Computed values

Compound  System  Method  Remark  Result
clean Mo(110)  surface Mo atom (bonded to H and 10 Mo, and to Si of the adsorbate; level with the adsorbate-free surface's top heavy atom) beside intact adsorbed SiH2, coverage 0.89 per nm²  r2SCAN on r2SCAN+rVV10 geometries  at best metastable, as a reacted form is lower  Bader charge of Mo (ground state) 0.12 e; Bader charge of Mo (with the core hole, counting its charge) -0.37 e
clean wurtzite ZnO(10-10)  Mo atom (bonded to 6 F, and to O of the surface) of intact adsorbed MoF6, coverage 0.75 per nm²  r2SCAN on r2SCAN+rVV10 geometries  at best metastable, as a reacted form is lower; a bond of the surface opens; less sure, as electrons probably drifted into a level that the hole pulls down  Bader charge of Mo (with the core hole, counting its charge) 2.72 e; adsorbate's gain of Bader electrons with the core hole (which overstates the charge transfer) 0.85